DFT results

- cubic caesium tin iodide: r2SCAN+rVV10 formation energy relative to the convex hull 27 meV/atom, cohesive energy per atom 2.76 eV/atom, calculated density 4.51 g cm⁻³, spin-orbit-corrected formation energy per atom -1.027 eV/atom
- triclinic C₁₀H₁₅NO₂ (No. 2): HSE06 hybrid DFT theoretical electronic band gap 3.55 eV
- rhombohedral Ag₄InP₁₀ (No. 160): r2SCAN meta-GGA Ag 4d PDOS at E_F (states/eV/Ag atom) 0.17, In 5s PDOS at E_F (states/eV/In atom) 0.19, In 5p PDOS at E_F (states/eV/In atom) 0.39, P 3p PDOS at E_F (states/eV/P atom) 0.33
- SrRhGa4Ge2 (P4/mmm): r2SCAN meta-GGA bulk elastic modulus 80 GPa